Compound, Space group, Functional, Result
BaMgTl, P4/nmm, DFT (r2SCAN), resistivity–mean free path product along the worst axis 196 ×10⁻¹⁶ Ω m²
silver bismuth platinum oxide (AgBi2PtO6), "R3, rhombohedral", DFT (r2SCAN), mean atomic volume 14.4 Å³/atom
Ti-Fe-Al compound Ti2FeAl3, "P6_3/mmc, hexagonal", DFT (r2SCAN), occupation n_3d per Ti atom 2.9; Ti 3d-band center vs. E_F (occupied states) -1.31 eV; occupation n_3d per Fe atom 6.8; Fe 3d-band center vs. E_F (occupied states) -2.37 eV; occupation n_3p per Al atom 2.5; Al 3p-band center vs. E_F (occupied states) -3.44 eV
NiAsTe, "Pmn2_1, orthorhombic", DFT (r2SCAN), avg. Bader charge (Ni) 0.11 e; avg. Bader charge (As) -0.10 e; avg. Bader charge (Te) 0.00 e